First-principles data

crystal  symmetry  method  result
TaV2B2  Pmc21  r2SCAN  volumetric mass density 9.40 g/cm3; signed distance to the hull of all other phases (positive above) 37 meV/atom; E$_{coh}$ per atom 6.71 eV per atom; density of states at the Fermi energy 0.31 per eV per atom
Nb$_{2}$AlC  R$\bar{3}$m, #166  r²SCAN+rVV10  V/N 14.7 A^3/atom